La2O6Te (P2/c, monoclinic)
functional: DFT (r2SCAN)
crystallographic density Dx: 6.31 g/cc
cohesive energy: 5.70 eV/atom

Ga3Se7W2 (P-6, hexagonal)
functional: vdW-DF-cx
crystallographic density Dx: 6.68 g/cc
energy above the lowest-energy combination of other phases: 14 meV atom⁻¹

Be3N10Si5Zn2 (I-4, tetragonal)
functional: DFT (r2SCAN)
crystallographic density Dx: 4.00 g/cc
energy above the lowest-energy combination of other phases: 48 meV atom⁻¹
cohesive energy: 5.46 eV/atom

Nb5Pd5Te2 (P-4m2, tetragonal)
functional: DFT (r2SCAN)
crystallographic density Dx: 8.73 g/cc
energy above the lowest-energy combination of other phases: 105 meV atom⁻¹
cohesive energy: 5.11 eV/atom
electronic DOS g(EF): 0.69 per eV per atom

AgAu3InPd5 (C2/m, monoclinic)
functional: DFT (r2SCAN)
crystallographic density Dx: 13.68 g/cc
energy above the lowest-energy combination of other phases: 45 meV atom⁻¹
cohesive energy: 3.84 eV/atom
electronic DOS g(EF): 0.37 per eV per atom

Co2Se13Ta4 (C2/m, monoclinic)
functional: r2SCAN+rVV10
crystallographic density Dx: 7.46 g/cc
energy above the lowest-energy combination of other phases: 50 meV atom⁻¹
cohesive energy: 4.81 eV/atom
electronic DOS g(EF): 0.08 per eV per atom

Ir7Ni2Rh2W5 (Pm, monoclinic)
functional: DFT (r2SCAN)
crystallographic density Dx: 19.02 g/cc
cohesive energy: 7.16 eV/atom
electronic DOS g(EF): 0.592 per eV per atom

N2UZr (R-3m, rhombohedral)
functional: DFT (PBEsol)
crystallographic density Dx: 11.63 g/cc
energy above the lowest-energy combination of other phases: 1 meV atom⁻¹
electronic DOS g(EF): 0.98 per eV per atom

CuSe (Pbca, orthorhombic)
functional: r2SCAN+rVV10
crystallographic density Dx: 6.68 g/cc
energy above the lowest-energy combination of other phases: 102 meV atom⁻¹
cohesive energy: 3.49 eV/atom
measured: CuSe (P63/mmc): cohesive energy 603 kJ/mol (heats of formation); CuSe (klockmannite, P63/mmc): density 6.121 g/cm³

NaZr7Si7Te7 (Fmmm)
functional: DFT (r2SCAN)
crystallographic density Dx: 5.26 g/cc
energy above the lowest-energy combination of other phases: 10 meV atom⁻¹
cohesive energy: 4.97 eV/atom
electronic DOS g(EF): 0.25 per eV per atom

Hg5O4S5 (I-4, tetragonal)
functional: r2SCAN+rVV10
crystallographic density Dx: 7.39 g/cc
cohesive energy: 2.83 eV/atom

As4CaGeNaSn3 (Pm, monoclinic)
functional: r2SCAN+rVV10
crystallographic density Dx: 5.35 g/cc
energy above the lowest-energy combination of other phases: 25 meV atom⁻¹
cohesive energy: 3.46 eV/atom
electronic DOS g(EF): 0.11 per eV per atom

ZrNbNi6 (P-6m2)
functional: DFT (r2SCAN)
crystallographic density Dx: 8.99 g/cc
energy above the lowest-energy combination of other phases: 13 meV atom⁻¹
cohesive energy: 5.33 eV/atom
electronic DOS g(EF): 0.55 per eV per atom

OTi3 (Cmmm, orthorhombic)
functional: DFT (r2SCAN)
crystallographic density Dx: 4.96 g/cc
energy above the lowest-energy combination of other phases: -22 meV atom⁻¹
cohesive energy: 5.75 eV/atom
electronic DOS g(EF): 0.51 per eV per atom

N5NbTi4 (C2/m, monoclinic)
functional: DFT (r2SCAN)
crystallographic density Dx: 6.05 g/cc
energy above the lowest-energy combination of other phases: 41 meV atom⁻¹
cohesive energy: 6.68 eV/atom
electronic DOS g(EF): 0.41 per eV per atom

Ti16N21 (C2/m)
functional: DFT (r2SCAN)
crystallographic density Dx: 4.51 g/cc
energy above the lowest-energy combination of other phases: 70 meV atom⁻¹
cohesive energy: 6.40 eV/atom
electronic DOS g(EF): 0.12 per eV per atom

GeB3O6 (Pa-3)
functional: DFT (r2SCAN)
crystallographic density Dx: 2.49 g/cc
energy above the lowest-energy combination of other phases: 39 meV atom⁻¹
cohesive energy: 6.23 eV/atom

AlGeMgN3 (Cc, monoclinic)
functional: DFT (r2SCAN)
crystallographic density Dx: 4.07 g/cc
energy above the lowest-energy combination of other phases: 3 meV atom⁻¹
cohesive energy: 4.95 eV/atom

NNd5Se4 (R-3m, rhombohedral)
functional: DFT (r2SCAN)
crystallographic density Dx: 7.14 g/cc
energy above the lowest-energy combination of other phases: 46 meV atom⁻¹
electronic DOS g(EF): 0.38 per eV per atom

Mo2O8Rb3 (C2/c, monoclinic)
functional: r2SCAN+U
crystallographic density Dx: 3.75 g/cc
energy above the lowest-energy combination of other phases: 75 meV atom⁻¹

CKO2Ti2 (P6_3/mmc, hexagonal)
functional: DFT (r2SCAN)
crystallographic density Dx: 4.30 g/cc
energy above the lowest-energy combination of other phases: 47 meV atom⁻¹
cohesive energy: 6.03 eV/atom
electronic DOS g(EF): 0.22 per eV per atom

AgO3Pt (R-3, rhombohedral)
functional: DFT (r2SCAN)
crystallographic density Dx: 9.22 g/cc
energy above the lowest-energy combination of other phases: 64 meV atom⁻¹
cohesive energy: 3.79 eV/atom
electronic DOS g(EF): 0.51 per eV per atom

As3GeNaSi2 (Pnma, orthorhombic)
functional: r2SCAN+rVV10
crystallographic density Dx: 3.49 g/cc
cohesive energy: 3.63 eV/atom

OSb3Y4 (I-42d, tetragonal)
functional: DFT (r2SCAN)
crystallographic density Dx: 5.78 g/cc
energy above the lowest-energy combination of other phases: 154 meV atom⁻¹
cohesive energy: 5.08 eV/atom
electronic DOS g(EF): 0.38 per eV per atom